hydroxylated α-Al2O3 (0001) with a bridging OH density of 15.3 nm⁻², reaction O-H* + BMe3 → O-BMe2* + CH4 (first ligand exchange), in-plane supercell area of 1.37 nm² by transition-state theory on RPBE//r2SCAN+rVV10 (remark: r2SCAN+rVV10 missed its lab check on barriers) -> lg(r/s⁻¹) per vacant site for reaction from the gas phase at 100 °C and 1 Torr -30.6, lg(r/s⁻¹) per vacant site for reaction from the gas phase at 200 °C and 1 Torr -24.4, lg(r/s⁻¹) per vacant site for reaction from the gas phase at 300 °C and 1 Torr -20.3, lg(r/s⁻¹) per vacant site for reaction from the gas phase at 400 °C and 1 Torr -17.4
H-terminated Ge(111) (one H per surface Ge atom), etch step (*Ge)2GeF2 + H2O(g) → (*Ge)GeF2(OH) + *GeH (H2O breaking the Ge-Ge back bond; once the site has reacted with 1 HF), simulation cell of 1.25 nm² by transition-state theory on HSE06-D3(BJ)//r2SCAN+rVV10 with a ωB97M-V cluster correction (remark: r2SCAN+rVV10 missed its lab check on barriers) -> log10 of the rate of passage through the TS in s⁻¹ per free site from the gas-phase reactant at 1 Torr and 25 °C -19.9, log10 of the rate of passage through the TS in s⁻¹ per free site from the gas-phase reactant at 1 Torr and 250 °C -10.4, log10 of the rate of passage through the TS in s⁻¹ per free site from the gas-phase reactant at 1 Torr and 600 °C -5.2, log10 of the rate constant in s⁻¹ for reaction from the adsorbed state at 25 °C -14.9, log10 of the rate constant in s⁻¹ for reaction from the adsorbed state at 250 °C -3.6, log10 of the rate constant in s⁻¹ for reaction from the adsorbed state at 600 °C 2.4
β-Si3N4(0001) substrate with reactive-site densities of 6.0 NH2/nm² and 6.0 NH/nm², reaction N-H* + VCl4 → N-VCl3* + HCl (first ligand exchange), A = 1.50 nm² per surface cell by transition-state theory on HSE06-D3(BJ)//r2SCAN+rVV10 (remark: r2SCAN+rVV10 missed its lab check on barriers; a lower path may exist) -> log rate (base 10, s⁻¹ per free site) with the gas at 1 Torr as the initial state, at 200 °C 2.8, log rate (base 10, s⁻¹ per free site) with the gas at 1 Torr as the initial state, at 300 °C 2.4, log rate (base 10, s⁻¹ per free site) with the gas at 1 Torr as the initial state, at 400 °C 2.2, log10 of the rate constant in s⁻¹ from the adsorbed state at 100 °C 1.6, log10 of the rate constant in s⁻¹ from the adsorbed state at 200 °C 4.0, log10 of the rate constant in s⁻¹ from the adsorbed state at 300 °C 5.6
H-terminated Si(110) (one H per surface Si atom), etch step (*Si)(*SiH)2Si• + CH3F(g) → (*Si)(*SiH)2SiF + CH3(g) (the dangling bond taking F from CH3F), simulation cell of 1.25 nm² by transition-state theory on HSE06-D3(BJ)//r2SCAN+rVV10 with a CCSD(T) cluster correction (remark: this method missed its lab check on barriers; semilocal DFT tends to lower or remove radicals' barriers) -> log10 of the rate of passage through the TS in s⁻¹ per free site from the gas-phase reactant at 1 Torr and 25 °C -12.6, log10 of the rate of passage through the TS in s⁻¹ per free site from the gas-phase reactant at 1 Torr and 250 °C -5.4, log10 of the rate of passage through the TS in s⁻¹ per free site from the gas-phase reactant at 1 Torr and 600 °C -1.3, log10 of the rate constant in s⁻¹ for reaction from the adsorbed state at 25 °C -5.2
hydroxylated α-cristobalite SiO2(101) (4.9 OH/nm², single silanols), etch step (*CH2)2(*O)SiF + H(g) → (*CH2)2SiF• + *OH (H• breaking the Si-O back bond, from the O side; CH2 in place of two of the site's O neighbours), simulation cell of 1.63 nm² by transition-state theory on r2SCAN+rVV10 (remark: this method missed its lab check on barriers; a lower path may exist; semilocal DFT tends to lower or remove radicals' barriers) -> log10 of the rate of passage through the TS in s⁻¹ per free site from the gas-phase reactant at 1 Torr and 25 °C -22.0, log10 of the rate of passage through the TS in s⁻¹ per free site from the gas-phase reactant at 1 Torr and 250 °C -10.3, log10 of the rate of passage through the TS in s⁻¹ per free site from the gas-phase reactant at 1 Torr and 600 °C -4.1
clean InAs(110) surface, reaction Bi(CH3)3(g) → Bi(CH3)2* + CH3* (dissociative adsorption; Bi(CH3)2 goes to the As atom and CH3 to the In atom) at two bonded surface atoms (bare In and bare As), A = 1.57 nm² per surface cell by transition-state theory on HSE06-D3(BJ)//r2SCAN+rVV10 (remark: r2SCAN+rVV10 missed its lab check on barriers; a higher saddle may lie on the way; a lower path may exist) -> log rate (base 10, s⁻¹ per free site) with the gas at 1 Torr as the initial state, at 400 °C -3.0, log rate (base 10, s⁻¹ per free site) with the gas at 1 Torr as the initial state, at 550 °C -2.3, log rate (base 10, s⁻¹ per free site) with the gas at 1 Torr as the initial state, at 700 °C -1.8, log10 of the rate constant in s⁻¹ from the adsorbed state at 400 °C 1.4, log10 of the rate constant in s⁻¹ from the adsorbed state at 550 °C 3.4, log10 of the rate constant in s⁻¹ from the adsorbed state at 700 °C 4.8
clean (111) surface of Al, reaction AlMe3 → AlMe2* + Me* (dissociative adsorption), A = 1.10 nm² per surface cell by transition-state theory on rev-vdW-DF2//r2SCAN+rVV10 (remark: r2SCAN+rVV10 missed its lab check on barriers) -> log rate (base 10, s⁻¹ per free site) with the gas at 1 Torr as the initial state, at 200 °C 4.4, log rate (base 10, s⁻¹ per free site) with the gas at 1 Torr as the initial state, at 300 °C 3.7, log rate (base 10, s⁻¹ per free site) with the gas at 1 Torr as the initial state, at 400 °C 3.2, log10 of the rate constant in s⁻¹ from the adsorbed state at 100 °C 10.0, log10 of the rate constant in s⁻¹ from the adsorbed state at 200 °C 10.6, log10 of the rate constant in s⁻¹ from the adsorbed state at 300 °C 10.9